{"compound": "Ti5Ni6Al", "space_group": "Immm, #71", "method": "MACE-MPA-0 (machine-learned potential)", "remark": "without LO-TO splitting", "top optical phonon [cm-1]": 342}
{"compound": "LaCoPdSb2", "space_group": "P4/nmm, #129", "system": "(110)-oriented surface, film 4.5 angstroms in thickness", "method": "r2SCAN", "surface energy [J/m2]": 0.86}
{"compound": "LaNiSiN", "space_group": "P4/nmm", "method": "SevenNet-l3i5 (machine-learned potential)", "elastic constant C44 [GPa]": 39.48, "Poisson's ratio (Hill average)": 0.362, "longitudinal speed of sound in a polycrystal [km/s]": 5.484, "transverse speed of sound in a polycrystal [km/s]": 2.548, "elastic Debye temperature [K]": 342.4}
{"compound": "Co5Pt2", "space_group": "C2/m, #12", "system": "(001)-oriented surface, film 17.1 angstroms in thickness", "method": "HSE06", "net moment [μB/atom]": 1.57}
{"compound": "HfTiPdCu", "space_group": "P4mm, #99", "method": "PET-OMat-S (machine-learned potential)", "lowest optical phonon at the zone centre (negative if imaginary) [cm⁻¹]": 114.7}
{"compound": "Bi3AsS3", "space_group": "P2_1/m, #11", "system": "neutral V_{As}, 28-atom host supercell", "method": "HSE06", "calculated gap between filled and empty levels [eV]": 0.000}
{"compound": "Cd4SSe2Te", "space_group": "R3m, #160", "method": "r2SCAN", "lattice constant a [Å]": 4.365, "lattice constant c [Å]": 85.64}
{"compound": "LaCoO3", "space_group": "Pnma", "system": "(001) surface, 10.8 Å film", "method": "BEEF-vdW", "work function [eV]": 5.42}
{"compound": "Hf3MnPd2", "space_group": "P4mm, #99", "method": "r2SCAN", "net moment [μB/atom]": 0.54}
{"compound": "tetragonal BaO2", "system": "(100)-oriented surface, film 15.1 angstroms in thickness", "method": "r2SCAN", "surface energy [J/m2]": 1.08}
{"compound": "HfTeSe4", "system": "Cl_{Se} (next to 2 Hf and 1 Te) in a sheet, 1 of 24 replaced", "method": "r2SCAN", "remark": "doubtful", "work function [eV]": 4.54}
{"compound": "Eu2RuH6", "space_group": "Fm-3m, #225", "method": "PBEsol", "lattice constant a [Å]": 7.341, "density [g/cm³]": 6.902, "mean distance to the nearest neighbour [Å]": 1.917, "shortest distance between two atoms [Å]": 1.723, "expt.": "a = 7.566 Å (Sr2RuH6 type, X-ray powder diffraction)"}
{"compound": "In3Al2P4As", "space_group": "Imm2, #44", "system": "(100)-oriented surface, film 8.1 angstroms in thickness", "method": "HSE06", "ionization energy [eV]": 5.76}
{"compound": "Mg14NbCu", "space_group": "P-6m2", "system": "neutral Mg vacancy (next to 2 Cu and 10 Mg), 48-atom cell", "method": "PBEsol", "density of states within about 0.4 eV of the Fermi level [states/eV per atom]": 0.447}
{"compound": "CdHgSSe", "space_group": "Pmn21", "method": "PBEsol", "calculated gap between filled and empty levels [eV]": 0.000}
{"compound": "AgGa4Al3", "space_group": "P-1", "system": "neutral Al vacancy (12-fold site), 32-atom cell", "method": "PBEsol", "density of states within about 0.4 eV of the Fermi level [states/eV per atom]": 0.394}
{"compound": "Fe4NiAl5", "space_group": "P4/mmm, #123", "method": "EAM (force field)", "remark": "without LO-TO splitting", "top optical phonon [cm-1]": 281}
{"compound": "Nb2CuAl3", "space_group": "P6_3/mmc, #194", "method": "HISS", "density of states within about 0.4 eV of the Fermi level [states/eV per atom]": 0.185}
{"compound": "Sc3AgAu2Al3", "space_group": "P31c, #159", "method": "HSE06", "density of states within about 0.4 eV of the Fermi level [states/eV per atom]": 0.238}
{"compound": "Sr2SbBr", "system": "slab cut parallel to the (001) plane, ~10 Å thick ({100} of the parent cubic lattice), outermost Sb replaced by Bi", "method": "HSE06", "electron affinity [eV]": 2.62}
{"compound": "YCu2Si2", "space_group": "I4/mmm, #139", "system": "(100)-oriented surface, film 3.9 angstroms in thickness", "method": "PBEsol", "work function [eV]": 4.11}
{"compound": "Au4Ag3Sn2", "space_group": "C2/m", "system": "(100) surface, 8.7 Å film", "method": "r2SCAN", "remark": "doubtful: the cells may differ in a second way, such as a distortion that only some of them made, so their differences needn't come from the stated change", "work function [eV]": 4.35}
{"compound": "MgLa2Rh4Si3", "space_group": "P-4m2, #115", "system": "neutral Rh_{Si} (5-fold site), 30-atom host supercell", "method": "vdW-DF", "density of states within about 0.4 eV of the Fermi level [states/eV per atom]": 0.564}
{"compound": "BaCu2Si", "space_group": "Pmmn, #59", "method": "r2SCAN", "volume [Å³/atom]": 21.1}
{"compound": "Mg2Au", "space_group": "Pnma, #62", "system": "neutral Mg_{Au}, 24-atom host supercell", "method": "r2SCAN", "density of states within about 0.4 eV of the Fermi level [states/eV per atom]": 0.323}
{"compound": "BaCoO3", "space_group": "Cmcm, #63", "method": "r2SCAN", "lattice constant a [Å]": 5.883, "lattice constant b [Å]": 9.795, "lattice constant c [Å]": 5.228, "density [g/cm³]": 5.386, "mean distance to the nearest neighbour [Å]": 2.006, "shortest distance between two atoms [Å]": 1.792, "expt.": "BaCoO3 (BaNiO3 type, P63/mmc): density 6.1 g/cm³"}
{"compound": "Mn3Ga2Al2", "system": "(100) film, about 8 Å thick (on the ordered crystal's own axes), with Sn for the outermost Al", "method": "HISS", "net moment [μB/atom]": 1.58}
{"compound": "Nb5Mo", "space_group": "P4/mmm, #123", "system": "(110)-oriented surface, film 9.2 angstroms in thickness", "method": "PBEsol", "density of states within about 0.2 eV of the Fermi level [states/eV per atom]": 1.175}
{"compound": "EuHg", "space_group": "Pm-3m", "system": "(110) surface, 10.7 Å film", "method": "HSE06", "remark": "doubtful", "density of states within about 0.2 eV of the Fermi level [states/eV per atom]": 0.636}
{"compound": "Pt", "space_group": "P6_3/mmc, #194", "method": "r2SCAN", "density of states within about 0.4 eV of the Fermi level [states/eV per atom]": 1.482}
{"compound": "half-Heusler TiIrAs", "space_group": "F-43m", "system": "(110) surface, 10.4 Å film", "method": "HISS+SOC", "calculated smallest direct gap [eV]": 0.694}
{"compound": "MgZr5In6", "space_group": "P-1, #2", "method": "SCAN+rVV10", "density of states within about 0.4 eV of the Fermi level [states/eV per atom]": 0.535}